DFT results

- OsTiLiSi (F-43m, no. 216): PBE total magnetic moment per atom 0.0 μB/atom
- MnLa4 (P-3m1, no. 164): PBE total magnetic moment per atom 0.6 μB/atom
- KNH2 (P2_1/m, no. 11): r2SCAN+rVV10 total magnetic moment per atom 0.0 μB/atom
- Cs3Li5Mo4O16 (R3): r2SCAN total magnetic moment per atom 0.0 μB/atom